Calculated properties

| crystal | symmetry | theory | result |
|---|---|---|---|
| CdIn4Bi4S | R3m, no. 160 | DFT-r2SCAN | density ρ 6.640 g/cm^3; average distance from each atom to its closest neighbor 2.806 Å; a-axis lattice constant 4.692 Å; c-axis length 56.65 Å; average nearest-neighbor distance at the 4-coordinate Bi site 2.897 Å |
| Ni2GaZn | P63/mmc, no. 194 | DFT-r2SCAN | density ρ 8.252 g/cm^3; average distance from each atom to its closest neighbor 2.399 Å; a-axis lattice constant 3.991 Å; c-axis length 7.366 Å; average nearest-neighbor distance at the 8-coordinate Zn site 2.573 Å |
| Cs2Pd3Se4 | Fmmm, no. 69 | DFT-HSE06 | density ρ 5.488 g/cm^3; average distance from each atom to its closest neighbor 2.752 Å; a-axis lattice constant 6.574 Å; lattice parameter b 11.15 Å; c-axis length 14.87 Å; average nearest-neighbor distance at the 4-coordinate Pd site 2.464 Å |
| HBiS2 | C2/m, no. 12 | rVV10 | density ρ 4.752 g/cm^3; average distance from each atom to its closest neighbor 2.063 Å; a-axis lattice constant 16.44 Å; lattice parameter b 4.137 Å; c-axis length 5.638 Å; β angle of the conventional unit cell 92.30 ° |